First-principles data

Q: What does HSE give for NiSnF₆ in #148 (-1% axial strain in the [0001] direction)?
A: The strain averaged over the two transverse directions is 0.537 %.

Measurements on BaAl2O4 (hexagonal, P63) find a formation enthalpy of -2324.2 kJ/mol (298 K).
Task: estimate the GGA-PBEsol result for BaAl₂O₄ in #5.
Answer: ΔE_f -3.08 eV atom⁻¹

Q: What does r²SCAN give for BaPtInSn2 in Imm2 (-0.8% biaxial strain in the (001) plane) (remark: without LO-TO splitting)?
A: The highest optical phonon frequency at Γ is 173 1/cm.

Task: estimate the SevenNet-l3i5 (machine-learned potential) result for Ba₂MgIn₃ in #8.
Answer: ΔE_f -0.45 eV atom⁻¹

Q: What does GGA-PBEsol give for Cu₂Ge in #225?
A: The wavenumber of the lowest-lying optical phonon at the Brillouin zone centre (negative if imaginary) is 149.0 1/cm.

Q: What does r2SCAN+rVV10 give for LaPtAsO in P4/nmm?
A: The electronic density of states near the Fermi level (within about 0.2 eV) is 0.351 states/eV per atom.

Task: estimate the PET-OMAD-S (machine-learned potential) result for double perovskite Ba₂ScSbO₆.
Answer: bulk modulus K 144 GPa

Task: estimate the MACE-MPA-0 (machine-learned potential) result for Pb2Sn2Se3Te in Cm.
Answer: bulk modulus K 34 GPa

Q: What does HSEsol give for Sr₂AgAuPd₂Si₄ in #21?
A: The electronic density of states near the Fermi level (within about 0.2 eV) is 0.311 states/eV per atom.

Q: What does GGA-PBEsol give for MgPbSSe in R3m?
A: The m_e* is 0.27 m₀.

Q: What does GGA-PBEsol give for In₃P₂As in #156?
A: The volume per atom is 26.3 Å^3/atom.

Q: What does r2SCAN+rVV10 give for WPt₂SSe₅ in #156?
A: The ΔE_f is -0.37 eV atom⁻¹.

Task: estimate the OFR2 result for Ag₃AuIn₈ in #221.
Answer: electronic density of states near the Fermi level (within about 0.4 eV) 0.365 states/eV per atom

Task: estimate the PBEsol0 result for SrLa₂PbO₆ in #148.
Answer: computed bandgap energy 4.57 eV

Task: estimate the HLE17 result for Al₆Si₅ in #167.
Answer: computed bandgap energy 1.04 eV

Task: estimate the SOGGA result for RbKPtF6 in P312.
Answer: ΔE_f -2.10 eV atom⁻¹